SiH₂I₂* scission to SiH₂I* + I* on Si-terminated CoSi₂ (111) precovered by 3.4 C5H4Et (EtCp) nm⁻², supercell area of 1.49 nm² / rev-vdW-DF2 (remark: this method missed its lab check on clean surfaces' barriers; the layer rearranges into a higher form than its reference, and a lower one may exist; the layer has a lower arrangement that the search missed; a lower path may have been missed; no saddle, and the path may rise further) / energy of the proposed path's top above the separately adsorbed products 2.96 eV
dissociation of adsorbed Si₂H₆ into 2 adsorbed SiH₃ on Mo(321) at a Si precoverage of 5.4 nm⁻², supercell area of 1.11 nm² / optB88-vdW//rev-vdW-DF2 (remark: the same calculation in rev-vdW-DF2 missed its lab check on clean surfaces' barriers; an adsorbed state may be short-lived; the barrier may be far too high, as the top wasn't joined to the reactant; no saddle, as the path falls straight to the products; further bonds break past the saddle) / energy of the proposed path's top above the separately adsorbed products 1.74 eV
SiH₄(ad) → SiH₃(ad) + H(ad) on RuSi(110) (CsCl prototype, Ru/Si-terminated) with Ru precoverage 16.5 nm⁻², supercell area of 0.97 nm² / optB88-vdW//rev-vdW-DF2 (remark: the same calculation in rev-vdW-DF2 missed its lab check on clean surfaces' barriers; the program warned about an electronic state; no saddle, as the path falls straight to the products; a reactant or product has no intact minimum; further bonds break past the saddle) / energy of the proposed path's top above the separately adsorbed products 0.21 eV / energy of the proposed path's top relative to the gas-phase reactant -2.46 eV
decomposition of surface-bound O₃ to surface-bound O₂ and O on Ru(0001) with 2.9 coadsorbed C₂H₅ per nm², supercell area of 1.02 nm² / rev-vdW-DF2 (remark: this method missed its lab check on clean surfaces' barriers; an adsorbed state may be short-lived; it may split as it lands; the layer rearranges into a higher form than its reference, and a lower one may exist; the search may have missed a lower arrangement of the layer; no saddle, as the path falls straight to the products; a reactant or product has no intact minimum) / energy of the proposed path's top above the separately adsorbed products 3.49 eV